glassy InGaZnO4, O atom (neighbours Zn at 1.95 Å (which has 4 O), Zn at 1.98 Å (3 O), In at 2.08 Å (5 O), Zn at 2.23 Å (5 O); 2.74 Å from the defect) at an O vacancy holding one H (charge -1; as H on metal; the missing O was bonded to 2 In, 1 Ga and 1 Zn; nearest metals In at 1.6 Å, In at 2.0 Å, Zn at 2.2 Å, Ga at 3.3 Å and Ga at 3.4 Å)
functional: r2SCAN
remark: not checked against measurements; a learned potential made the glass; metals trap two of the electrons, and in HSE06 such forms are almost never as stable as charge +1; without the cell's charged background, about 0.2 eV higher per unit of positive charge; with the core hole its sign may differ
O 1s XPS binding energy shift (initial-state approximation) referenced to the mean of all O sites in the defect-free film: -0.20 eV
ΔE_B(O 1s, initial state) with respect to the same site in the defect-free cell: 0.48 eV